The Vac$_{\mathrm{O}}$–Vac$_{\mathrm{Hf}}$ pair in hafnon (HfSiO$_{4}$) (charge -3, spin 1/2, about Cs symmetry, nucleus: O with 1 Si at 1.63 Å and 2 Hf at 2.19 to 2.28 Å, 1.63 Å from the atom with the most spin) was studied in HSE06, where its isotropic part of the ¹⁷O hyperfine tensor equals -79.2 MHz, its oxygen-17 anisotropic hyperfine constant b, defined by A∥ = a + 2b equals -14.9 MHz, its Voronoi atomic spin population ρ equals 0.095 electrons, its s-orbital spin population in the atom's PAW sphere equals 0.009 electrons and its PAW-sphere p spin population of the atom equals 0.066 electrons.
a single layer of Ga$_{2}$S$_{3}$ adopting an α-In$_{2}$Se$_{3}$-type lattice (at -4% biaxial strain, uniform polarization reversal at fixed lattice, starting with the fourfold metal below and sixfold above, s is the path length over all atoms) was studied in r2SCAN+rVV10 (remark: not checked against measurements), where its height of the middle anion above the metals' mean at s = 0.29 Å equals 0.30 Å, its height of the middle anion above the metals' mean at s = 0.59 Å equals 0.28 Å, its height of the middle anion above the metals' mean at s = 0.9 Å equals 0.24 Å, its height of the middle anion above the metals' mean at s = 1.22 Å equals 0.19 Å, its height of the middle anion above the metals' mean at s = 1.55 Å equals 0.13 Å and its height of the middle anion above the metals' mean at s = 1.85 Å equals 0.06 Å.
gaseous IrHF4 was studied in r2SCAN-D4//PBE0-D3(BJ) (remark: spin-orbit coupling is treated only roughly; a ground state's spin is unsure), where its E(BS singlet) − E(triplet) equals 4.0 kJ/mol.
Within optB88-vdW//rev-vdW-DF2, the reaction RuO$_{2}$* → RuO* + O* on Ru/Si-terminated CsCl-type RuSi(110) (remark: the same calculation in rev-vdW-DF2 missed its lab check; the surface itself rearranges; the barrier may be too low, as DFT didn't follow the whole path; the barrier may be far too high, as the path may not begin at the reactant's lowest pose) is found to have an activation barrier relative to the adsorbed reactant of 1.85 eV.
A Ga atom (with a share of the trapped electrons; neighbours O at 1.88, 1.92 and 2.00 Å; nearest metal Ga at 2.41 Å; 2.68 Å from the defect) at interstitial H (charge -1; as a hydroxyl; nearest metals Ga at 2.4 Å, Ga at 2.5 Å, Zn at 2.5 Å, Ga at 2.7 Å and Ga at 2.9 Å) in amorphous ternary oxide containing gallium and zinc in a mole ratio of 1 to 1 was studied in r2SCAN (remark: such values missed their lab check; a learned potential made the glass; metals trap two of the electrons, and in HSE06 such forms are almost never as stable as charge +1; includes a lasting rearrangement of the glass), where its ⁷¹Ga NMR quadrupolar coupling parameter C_Q equals -26.1 MHz and its quadrupolar asymmetry parameter η$_{Q}$ equals 0.67.
the reaction Cu(acac)2* → Cu(CH3C(O)CHC(CH2)O)(acac)* + H* on Al-terminated θ-CuAl2(001) precovered with 5.5 CH3 per nm² (1.83 nm² cell, acac: acetylacetonate) was studied in harmonic transition-state theory on RPBE//rev-vdW-DF2 (remark: the surface itself rearranges; the layer rearranges into a higher form than its reference, and a lower one may exist; may be too fast, as any rise to the separated fragments isn't counted), where its common logarithm of the reaction probability per surface collision from the gas phase at 300 °C, layer blocking not included equals -19.7.
Within r2SCAN on r2SCAN+rVV10 geometries, a surface N atom (bonded to 2 H and Si, and to Hf of the adsorbate; 0.1 Å above the adsorbate-free surface's top heavy atom; one of 3 alike) beside the adsorbed product of the step N-HfCl2(NH2)* + NH3 → N-HfCl(NH2)2* + HCl (earlier: HfCl4 binds at N-H and loses Cl as HCl, then NH3 replaces the grafted group's Cl with NH2, releasing HCl) on (0001)-oriented β-Si$_{3}$N$_{4}$ with surface concentrations of 6.0 × 10¹⁴ NH$_{2}$/cm² and 6.0 × 10¹⁴ NH/cm² (coverage 0.67 × 10¹⁴ cm⁻²) (remark: the product may have lower forms) is found to have a Bader effective charge of nitrogen in the ground state of -1.65 e, a N Bader charge (core-hole state, incl. hole charge) of -1.45 e and a peak-to-peak variation of the initial-state nitrogen 1s shift among like atoms of 0.32 eV.
[Ti(C$_{2}$H$_{5}$NO$_{2}$)(OH)$_{3}$(H$_{2}$O)$_{2}$]+ in water (distorted octahedral, singlet, ligand bound by 1 carboxyl O, protonated at amine N; ligand, in any protonation state: glycinate) was studied in B3LYP-D4/C-PCM with no outer waters, where its distance from the most positive H to its bonded O atom equals 0.971 Å, its ZPE correction equals 445.5 kJ/mol and its Ti coordination number equals 6.
An inhibitor layer of butanal (bound by butanal + H* → C4H9O*) on H-passivated Si(100)-2×1 with each dimer atom bonded to one H (cell footprint 1.18 nm²) was studied in rev-vdW-DF2//r2SCAN+rVV10 (remark: r2SCAN+rVV10 missed its lab check on layers' densities and losses; this layer may not form), where its reaction energy per added molecule from 5.1 to 5.9 per nm² equals -1.53 eV and its reaction energy per added molecule from 5.9 to 6.8 per nm² equals -1.19 eV.
an isolated pair of neutral Ni and Xe atoms (lowest electronic state found, relative to the separate atoms) was studied in scalar-relativistic MP2 (remark: not checked against measurements; less sure, as one determinant describes the pair poorly), where its pair potential V(r) at r = 2.8 Å equals -0.090 eV.
Within ωB97M(2)//PBE0-D3(BJ), the gas-phase reaction AlCl2(OSiH3) → AlCl(OSiH3) + Cl (remark: not checked against measurements) is found to have a DH_298 (bond dissociation enthalpy) of 484.3 kJ/mol.
CH$_{2}$CC on the (0001) surface of ruthenium was studied in RPBE//rev-vdW-DF2 (remark: the same calculation in rev-vdW-DF2 missed its lab check), where its formation energy relative to CH$_{4}$(g) and H$_{2}$(g) equals 4.05 eV.